First-principles data

Within HSE06 on r2SCAN geometries, an O atom (bonded to 1 Ga and 2 Zn; 2.39 Å from the defect) at interstitial H (charge +1; as a hydroxyl; nearest metals In at 2.6 Å, Zn at 2.7 Å, Zn at 2.7 Å, Zn at 2.7 Å and Ga at 3.3 Å) in low-density non-crystalline InGaZnO4 (mass density 5.24 g/cm³) (remark: such values missed their lab check; a learned potential made the glass) is found to have a nuclear quadrupole coupling constant C_Q of ¹⁷O of 5.37 MHz.